Relaxed structures from a DFT study of the reaction Si2Cl6* → 2 SiCl3* on Si-terminated Mo3Si(110) precovered with 3.0 N(CH3)2 per nm²

They can include metastable forms and reference structures, such as a clean host or a free molecule. Learned potentials proposed many of the starting structures, and made any amorphous part.

A slab (C8H24Mo48N4Si24), relaxed in rev-vdW-DF2 with the first 32 atoms held:
108
Lattice="11.9807 0 0 -3.9936 11.2955 0 0 0 27.5" pbc="T T F"
Si 5.99 0 6
Si 9.984 1.412 6
Si 1.997 2.824 6
Si 5.99 4.236 6
Si -1.997 5.648 6
Si 1.997 7.06 6
Si 5.99 8.472 6
Si -1.997 9.884 6
Mo 0.499 0.706 6.865
Mo 3.494 0.706 6.865
Mo -0.499 3.53 6.865
Mo 8.486 3.53 6.865
Mo 4.493 6.354 6.865
Mo 7.488 6.354 6.865
Mo 0.499 9.178 6.865
Mo 3.494 9.178 6.865
Mo 7.987 0.706 7.729
Mo 5.99 2.118 7.729
Mo 3.994 3.53 7.729
Mo 1.997 4.942 7.729
Mo 0 6.354 7.729
Mo -1.997 7.766 7.729
Mo 7.987 9.178 7.729
Mo 5.99 10.589 7.729
Mo 1.498 2.118 8.594
Mo 10.483 2.118 8.594
Mo 6.489 4.942 8.594
Mo 9.485 4.942 8.594
Mo 2.496 7.766 8.594
Mo 5.491 7.766 8.594
Mo -1.498 10.589 8.594
Mo 1.498 10.589 8.594
Si 0 0.001 9.437
Si 3.999 1.404 9.429
Si 7.994 2.834 9.43
Si -0.001 4.226 9.431
Si 3.999 5.66 9.447
Si 7.984 7.054 9.434
Si 3.995 9.871 9.434
Si -0.012 8.466 9.476
Mo 9.44 0.61 10.328
Mo 6.562 0.792 10.304
Mo 5.43 3.466 10.337
Mo 2.557 3.623 10.286
Mo 1.454 6.299 10.336
Mo -1.455 6.405 10.342
Mo -2.534 9.11 10.343
Mo 6.544 9.271 10.308
Mo 2 0.697 11.118
Mo -0.003 2.096 11.138
Mo 9.961 3.506 11.137
Mo 5.992 6.35 11.128
Mo 2.01 9.19 11.128
Mo 7.982 4.914 11.153
Mo 3.998 7.769 11.168
Mo 0.003 10.581 11.174
Mo 4.418 2.007 12.014
Mo 0.418 4.833 11.993
Mo 8.448 7.628 12.011
Mo 7.524 2.192 12.119
Mo 3.558 5.059 12.15
Mo 4.463 10.517 12.116
Mo 7.607 10.715 12.149
Mo -0.465 7.822 12.171
Si 2.044 2.92 12.63
Si 6.061 0.08 12.661
Si 9.938 1.338 12.701
Si 6.082 8.551 12.653
Si 5.958 4.214 12.76
Si 1.989 7.029 12.759
Si -1.997 9.814 12.782
Si -1.961 5.632 12.857
N 4.794 4.706 14.148
H 1.56 1.095 14.242
N 0.91 7.552 14.168
H 1.401 9.611 14.244
N -3.119 10.389 14.157
H 5.345 6.748 14.287
N 9.677 5.136 14.526
H 4.361 2.663 14.578
H -0.739 3.724 14.614
H 0.53 5.521 14.634
H 8.306 8.396 14.618
H 7.944 6.318 14.654
C 1.188 0.316 14.916
C 4.982 5.938 14.932
C 1.171 8.785 14.925
H 9.639 3.072 15.03
C 4.412 3.638 15.088
C 10.294 3.97 15.118
H 7.701 4.607 15.081
C 0.582 6.497 15.139
C 8.439 9.363 15.123
C 8.418 5.458 15.152
H 0.277 0.687 15.417
H 4.017 6.245 15.369
H 3.417 3.849 15.516
H 0.275 9.051 15.512
H -0.397 6.695 15.604
H 2.022 8.65 15.62
H 7.475 9.646 15.579
H 1.958 0.111 15.683
H 5.703 5.776 15.754
H 5.154 3.564 15.904
H 1.361 6.442 15.923
H -2.781 9.244 15.918
H 10.496 4.137 16.194
H 8.553 5.698 16.226
